We ran r2SCAN+rVV10 on CsCu₂AuTe₂ (space group C2/m) and found that its incompressibility is 37 GPa.
We ran r2SCAN meta-GGA on V₃BC (space group P2₁/m) and found that its incompressibility is 254 GPa.
When V₃WB₄ (space group Pmm2) is calculated with DFT (PBE), the incompressibility is 291 GPa.
When TlSn2SbO8 (space group Immm) is calculated with r2SCAN+rVV10, the incompressibility is 192 GPa.